| compound | space group | system | method | remark | result |
|---|---|---|---|---|---|
| reaction Al(N(CH3)2)3* → Al(N(CH3)2)2* + N(CH3)2* on Al/Ni-terminated NiAl(110) precovered with 4.3 N(CH3)2 per nm² | - | in-plane cell area 1.64 nm² | harmonic transition-state theory on optB88-vdW//rev-vdW-DF2 | the same calculation in rev-vdW-DF2 missed its lab check on clean surfaces' barriers; the barrier may be far too high, as the path may not begin at the reactant's lowest pose; the saddle has no imaginary mode on a rigid slab; the layer rearranges into a higher form than its reference, and a lower one may exist; the search may have missed a lower arrangement of the layer; may be too fast, as any rise to the separated fragments isn't counted | log10 of the forward rate constant in s⁻¹ (200 °C) -18.0; log10 of the forward rate constant in s⁻¹ (300 °C) -13.5; log10 of the forward rate constant in s⁻¹ (400 °C) -10.3; log10 of the reaction probability per collision from the gas (300 °C, if the layer doesn't block it) -23.1 |
| a-Ga-Zn-O (cation ratio Ga:Zn = 2:1) | - | O atom (bonded to 2 Ga and 1 Zn at 1.82 to 2.01 Å) (the lower in coupling of 2 such), undefected host, quenched structure no. 7 | LAK on r2SCAN geometries | such values missed their lab check; a learned potential made the glass | quadrupole coupling C_Q of ¹⁷O -3.53 MHz |
| amorphous In-Zn oxide (In:Zn = 5:1) | - | O atom (bonded to 4 In; 3.04 Å from the defect) at an O vacancy holding two H (charge +2; as one H on metal and a hydroxyl; the missing O was bonded to 2 In and 1 Zn; nearest metals Zn at 1.8 Å, In at 2.2 Å, In at 2.5 Å, In at 3.4 Å and In at 3.4 Å) | r²SCAN | not checked against measurements; a learned potential made the glass; without the cell's charged background, about 0.2 eV higher per unit of positive charge; with the core hole its sign may differ | initial-state O 1s binding-energy shift (relative to its element's mean in the defect-free film) 0.70 eV; initial-state O 1s binding-energy shift (relative to the same atom without the defect) 0.14 eV |
| α-In2Se3-type monolayer In2SSe2 (Se-In-S-In-Se, bottom to top) | - | polar start, lower cation fourfold and upper cation sixfold coordinated, relaxed | HSE06 on r2SCAN+rVV10 geometries | not checked against measurements | theoretical band gap 1.64 eV |
| monoclinic ZrO2 | P2_1/c | La–Cl complex (LaZr–ClO), O site (3 × Zr, 2.05–2.16 Å), q = +2 | r²SCAN | such values missed their lab check | initial-state O 1s binding-energy shift from the perfect crystal (one atom 2.0 Å from the defect's centre) 2.20 eV; initial-state O 1s binding-energy shift from the perfect crystal (one atom 2.5 Å from the defect's centre, the lower in value of 2 sorts there) 0.16 eV; initial-state O 1s binding-energy shift from the perfect crystal (one atom 2.5 Å from the defect's centre, the higher in value of 2 sorts there) 0.37 eV; initial-state O 1s binding-energy shift from the perfect crystal (one atom 2.7 Å from the defect's centre) 0.12 eV; initial-state O 1s binding-energy shift from the perfect crystal (one atom 3.1 Å from the defect's centre, the lower in value of 2 sorts there) 0.37 eV; initial-state O 1s binding-energy shift from the perfect crystal (one atom 3.1 Å from the defect's centre, the higher in value of 2 sorts there) 1.25 eV |
| O-vacancy–H complex, i.e. one H sitting in V_O, in a-In2O3 (150 atoms per supercell) | - | site mean | HSE06 + transition-state theory with r2SCAN prefactors | a learned potential made the glass; not checked against measurements; in r2SCAN it would probably ionise first at most sites | log10 of the lowest-barrier hop's rate per second (charge +1, H moves among the metals, at 100 °C) -3.6; log10 of the lowest-barrier hop's rate per second (charge +1, H moves among the metals, at 250 °C) 1.2; log10 of the lowest-barrier hop's rate per second (charge +1, H moves among the metals, at 400 °C) 3.8 |
| aqueous conversion of [TeF3(OH)] (seesaw, singlet) to [TeF3(OH)(H2O)2] (pentagonal pyramidal, singlet) | - | water gained or lost referenced to the liquid | r2SCAN-D4/SMD//B3LYP-D4 with no outer waters | not checked against measurements | standard Gibbs energy change at 25 °C 17.6 kJ/mol |
| alpha-Al2O3 | R-3c | F on O's site next to Ge on Al's site, charge +1, spin 1/2, about C1 symmetry, nucleus: O with 3 Al at 1.85 to 1.99 Å and 1 Ge at 1.89 Å, 1.89 Å from the atom with the most spin | HSE06 | this charge is never the stable one | net p spin on the atom (in its PAW sphere) 0.088 electrons |